1. Ge4Se3S (space group P-1), interstitial Ru, an ordered alloy: DD-RSH-CAM nearest-neighbour Ru–Ge distance, charge state +2 2.36 Å, nearest-neighbour Ru–Ge distance, charge state +1 2.38 Å, nearest-neighbour Ru–Ge distance, charge state 0 2.37 Å, nearest-neighbour Ru–S distance, charge state -1 2.33 Å, nearest-neighbour Ru–S distance, charge state -2 2.31 Å